Computed values

rubidium sodium mercury fluoride (Rb2NaHgF6) (I4/m) was studied in TASK (remark: doubtful: the average over energy may be far from the value at the Fermi level itself, and can even change the other way), where its D(E) averaged from about 0.4 eV below to about 0.4 eV above E_F equals 0.526 states/eV per atom. Within mTASK, a neutral Ga-site vacancy in Sc-Zn-Ga compound ScZn2Ga (P4/mmm) (32-atom cell) is found to have a D(E) averaged from about 0.4 eV below to about 0.4 eV above E_F of 0.457 states/eV per atom. Within PET-OMat-S (machine-learned potential), B5PAs2Sb2 (Imm2) is found to have a ΔH_f of 0.2 eV atom⁻¹. Within HSE06, the (110) facet of titanium iridium cobalt silicide (TiIrCoSi) (F-43m) (10.4 Å film) (remark: not the ground state) is found to have a calculated electronic band gap of 0.0 eV. Within PBE0-1/3, potassium gold selenide (KAuSe2) (P4/mbm) is found to have a calculated largest E_g near the Fermi energy of 2.848 eV and a calculated E_gap (HOMO-LUMO) of 2.848 eV. Al incorporated on the Ge sublattice (site 2 of 2) in ordered GeSb2S1.5Te2.5 (Cm) (1 in 6) was studied in rVV10 (remark: doubtful), where its total spin magnetic moment of the cell equals 0.295 Bohr magnetons and its maximum spin magnetic moment on a single atom equals 0.035 Bohr magnetons. Within r2SCAN, the Yb-Zn-Pb compound YbZnPb (P6_3mc) (remark: doubtful) is found to have a ΔH_f of -0.5 eV atom⁻¹. The (11-20) facet of niobium ruthenium germanide (NbRuGe) (P-6m2) (6.4 Å film) was studied in r2SCAN, where its D(E) averaged from about 0.2 eV below to about 0.2 eV above E_F equals 0.886 states/eV per atom. Within SCAN+rVV10, Nb4WC2N3 (P-6m2) is found to have a D(E) averaged from about 0.4 eV below to about 0.4 eV above E_F of 0.316 states/eV per atom. Ti incorporated on the vanadium sublattice (site 1 of 2) in V-Mo compound V4Mo3 (R-3m) (1 in 16) was studied in LDA (remark: doubtful: it includes the strain energy of another functional's geometry), where its substitution energy equals 0.2 eV. Within r2SCAN+SOC, the (100) facet of Hf-Ti-Al compound HfTi2Al2 (P4/mbm) (3.7 Å film) (remark: doubtful: it includes the strain energy of another functional's geometry) is found to have a specific surface energy of 2.1 J/m^2. A neutral V vacancy in TaVB3 (Cmcm) (50-atom cell, from the pure elements) was studied in MS-PBEl (remark: doubtful: it includes the strain energy of another functional's geometry), where its ΔE_f equals 3.6 eV.